{"formula": "SrYAgSe3", "sg": "P2_1/m", "xc": "r2SCAN+rVV10 shifted to the HSE06 gap", "refractive index at 589 nm (at 17° from c)": 2.72, "refractive index at 589 nm (at 32° from a)": 2.76, "refractive index at 589 nm (along b)": 2.82}
{"formula": "CaMn2Al9", "sg": "P6/mmm", "xc": "r²SCAN", "remark": "metallic, and in good metals electrons carry most of the heat", "bulk over shear modulus": 1.23, "longitudinal sound speed [km/s]": 6.98, "transverse sound speed [km/s]": 4.36, "mean sound speed [km/s]": 4.80, "Debye temperature [K]": 562, "minimum lattice thermal conductivity [W/(m K)]": 1.3}
{"formula": "K2CrPuS4", "sg": "P2/m", "xc": "r²SCAN", "computed band gap [eV]": 0.00}
{"formula": "Zr4Zn2S", "sg": "C2/m", "xc": "r²SCAN", "formation energy [eV/atom]": -0.69}
{"formula": "HfSnO4", "sg": "I4_1/a", "xc": "r²SCAN", "nearest neighbours (Sn–O) [Å]": 1.98, "nearest neighbours (Hf–O) [Å]": 2.12}
{"formula": "SrEr2O4", "sg": "Pnma", "xc": "r²SCAN", "mean Bader basin volume (Sr) [Å³]": 16.1, "mean Bader basin volume (Er) [Å³]": 12.6, "mean Bader basin volume (O) [Å³]": 14.5}
{"formula": "ordered HfFeIrGa0.5Al0.5", "sg": "P-4m2", "xc": "r²SCAN", "bulk over shear modulus": 1.79, "longitudinal sound speed [km/s]": 5.27, "transverse sound speed [km/s]": 2.98, "mean sound speed [km/s]": 3.31, "Debye temperature [K]": 404, "minimum lattice thermal conductivity [W/(m K)]": 1.0}
{"formula": "C14H14BrNO3", "sg": "P-1", "xc": "r2SCAN+rVV10", "electron effective mass [m_e]": 3.50}